Calculated properties

1. clean (101)-oriented anatase-type TiO2 surface, F atom (bonded to Si; one of 2 alike) of intact adsorbed SiF4, coverage 0.86 per nm²: r²SCAN on r²SCAN+rVV10 geometries (remark: at best metastable, as a reacted form is lower) ground-state QTAIM charge of F -0.82 e, Bader charge on F in the core-hole state, including the charge of the hole 0.01 e, increase in the adsorbate's Bader electron population with the core hole (an overestimate of the charge transfer) 0.15, range of initial-state F 1s core-level shifts among like atoms (max − min) 0.06 eV
2. bare bixbyite In2O3(111), F atom (in FXe; bonded to Xe) of reacted XeF2 (split into FXe (on O) and F (on In)), coverage 0.56 per nm²: r²SCAN on r²SCAN+rVV10 geometries (remark: other products may be lower; less sure, as electrons probably drifted into a level that the hole pulls down; a charge-transfer final state, so the main line may lie higher) Bader charge on F in the core-hole state, including the charge of the hole 0.02 e, increase in the adsorbate's Bader electron population with the core hole (an overestimate of the charge transfer) 0.48
3. ZrO2(-111) (monoclinic, hydroxylated, bridging OH at 4.5 nm⁻²), F atom (bonded to Cl; accepting an H bond from O) of intact adsorbed ClF3, coverage 0.75 per nm²: r²SCAN on r²SCAN+rVV10 geometries (remark: at best metastable, as a reacted form is lower; less sure, as electrons probably drifted into a level that the hole pulls down) Bader charge on F in the core-hole state, including the charge of the hole 0.05 e, increase in the adsorbate's Bader electron population with the core hole (an overestimate of the charge transfer) 0.38
4. clean (10-10) surface of wurtzite ZnO, F atom (bonded to Zn of the surface) of reacted NF3 (split into FN (on O) and 2 × F (on Zn)), coverage 0.75 per nm²: r²SCAN on r²SCAN+rVV10 geometries (remark: other products may be lower; less sure, as electrons probably drifted into a level that the hole pulls down) Bader charge on F in the core-hole state, including the charge of the hole 0.01 e, increase in the adsorbate's Bader electron population with the core hole (an overestimate of the charge transfer) 0.31
5. bare Al(111), F atom (bonded to Mo, and to Al of the surface; one of 3 alike) of intact adsorbed MoF6, coverage 0.91 per nm²: r²SCAN on r²SCAN+rVV10 geometries (remark: at best metastable, as a reacted form is lower) ground-state QTAIM charge of F -0.87 e, Bader charge on F in the core-hole state, including the charge of the hole -0.11 e, increase in the adsorbate's Bader electron population with the core hole (an overestimate of the charge transfer) 0.49, range of initial-state F 1s core-level shifts among like atoms (max − min) 0.31 eV
6. fluorinated monoclinic HfO2(-111), with 18.3 F per nm², surface F atom (bonded to 2 Hf; 3.1 Å below the adsorbate-free surface's top heavy atom) beside intact adsorbed MgCp2, coverage 0.76 per nm²: r²SCAN on r²SCAN+rVV10 geometries (remark: the surface is metastable, as it has a lower form; partly dissociated, with a bond stretched by over 18%; a bond of the surface opens) ground-state QTAIM charge of F -0.75 e, Bader charge on F in the core-hole state, including the charge of the hole -0.03 e
7. fluorine-passivated Si(100)-2×1 surface with a single F on every dimer atom, F atom (in F4S, which has no bond to the surface; bonded to S; F-S 1.75 Å; one of 2 alike) of reacted SF6 (split into F4S (with no bond to the surface) and 2 × F (on Si)), coverage 0.85 per nm²: r²SCAN on r²SCAN+rVV10 geometries (remark: other products may be lower) ground-state QTAIM charge of F -0.67 e, Bader charge on F in the core-hole state, including the charge of the hole 0.02 e, increase in the adsorbate's Bader electron population with the core hole (an overestimate of the charge transfer) 0.08, range of initial-state F 1s core-level shifts among like atoms (max − min) 0.69 eV
8. pristine (110) facet of rutile-type SnO2, F atom (in F5Mo; bonded to Mo; F-Mo 1.85 Å) of reacted MoF6 (split into F5Mo (on O and Sn) and F (on Sn)), coverage 0.78 per nm²: r²SCAN on r²SCAN+rVV10 geometries (remark: other products may be lower; less sure, as electrons probably drifted into a level that the hole pulls down) Bader charge on F in the core-hole state, including the charge of the hole 0.06 e, increase in the adsorbate's Bader electron population with the core hole (an overestimate of the charge transfer) 0.45
9. bare GaN(10-10), F atom (bonded to Xe, and to Ga of the surface) of intact adsorbed XeF2, coverage 1.01 per nm²: r²SCAN on r²SCAN+rVV10 geometries (remark: at best metastable, as a reacted form is lower; less sure, as electrons probably drifted into a level that the hole pulls down) Bader charge on F in the core-hole state, including the charge of the hole -0.03 e, increase in the adsorbate's Bader electron population with the core hole (an overestimate of the charge transfer) 0.47
10. CoSi2 (No. 225), interstitial F diffusion, at the highest saddle for diffusion in three dimensions, F next to 1 Si and 1 Co: DFT-r2SCAN net Bader charge of fluorine -0.91 e, Bader atomic volume of fluorine 8.8 Å3
11. clean MgO(100) surface, F atom (bonded to Mg of the surface; one of 2 alike) of reacted NF3 (split into FN (on Mg and O) and 2 × F (on Mg)), coverage 0.71 per nm²: r²SCAN on r²SCAN+rVV10 geometries (remark: other products may be lower; less sure, as electrons probably drifted into a level that the hole pulls down) Bader charge on F in the core-hole state, including the charge of the hole 0.00 e, increase in the adsorbate's Bader electron population with the core hole (an overestimate of the charge transfer) 0.24
12. bare β-Si3N4(0001), F atom (in C2F3; bonded to C; F-C 1.37 Å; one of 2 alike) of reacted hexafluorobutadiene (split into C2F3 (on N and Si), C2F2 (on N and Si) and F (on Si)), coverage 0.67 per nm²: r²SCAN on r²SCAN+rVV10 geometries (remark: the surface is metastable, as it has a lower form; other products may be lower; less sure, as electrons probably drifted into a level that the hole pulls down) Bader charge on F in the core-hole state, including the charge of the hole 0.06 e, increase in the adsorbate's Bader electron population with the core hole (an overestimate of the charge transfer) 0.41
13. bare (111)-oriented platinum surface, F atom (bonded to Pt of the surface; one of 2 alike) of reacted XeF2 (split into Xe (on Pt) and 2 × F (on Pt)), coverage 0.94 per nm²: r²SCAN on r²SCAN+rVV10 geometries (remark: other products may be lower) ground-state QTAIM charge of F -0.57 e, Bader charge on F in the core-hole state, including the charge of the hole 0.00 e, increase in the adsorbate's Bader electron population with the core hole (an overestimate of the charge transfer) 0.48
14. single F atom inserted into amorphous Ta75Si25, in one cell, at the most stable site, with nearby atoms Ta 2.09, Ta 2.17, Ta 2.21, Ta 2.22 Å away: DFT-r2SCAN (remark: a learned potential made the glass) Bader effective charge of F -0.85 e, estimated fluorine partial volume v_F 8.3 Å3, max. host atom displacement (Ta moves most) 0.50 Å
15. clean AlN(10-10) surface, F atom (in C5H2F5O2; bonded to C; one of 4 alike) of reacted hexafluoroacetylacetone (enol) (split into C5H2F5O2 (on Al and N) and F (on Al)), coverage 1.08 per nm²: r²SCAN on r²SCAN+rVV10 geometries (remark: other products may be lower) ground-state QTAIM charge of F -0.66 e, Bader charge on F in the core-hole state, including the charge of the hole 0.07 e, increase in the adsorbate's Bader electron population with the core hole (an overestimate of the charge transfer) 0.25, range of initial-state F 1s core-level shifts among like atoms (max − min) 0.41 eV
16. (0001)-oriented 4H-SiC with all top-layer Si atoms capped 1:1 by H, F atom (bonded to Si of the surface; one of 2 alike) of reacted ClF3 (split into ClF (with no bond to the surface) and 2 × F (on Si)), coverage 1.02 per nm²: r²SCAN on r²SCAN+rVV10 geometries (remark: other products may be lower) ground-state QTAIM charge of F -0.85 e, Bader charge on F in the core-hole state, including the charge of the hole -0.04 e, increase in the adsorbate's Bader electron population with the core hole (an overestimate of the charge transfer) 0.12
17. Ru(0001) surface with a monolayer of hydrogen adsorbed at fcc hollow sites, F atom (bonded to C; one of 2 alike) of intact adsorbed CF2, coverage 0.99 per nm²: r²SCAN on r²SCAN+rVV10 geometries (remark: at best metastable, as a reacted form is lower; a bond of the surface opens) ground-state QTAIM charge of F -0.67 e, Bader charge on F in the core-hole state, including the charge of the hole 0.02 e, increase in the adsorbate's Bader electron population with the core hole (an overestimate of the charge transfer) 0.62, range of initial-state F 1s core-level shifts among like atoms (max − min) 0.14 eV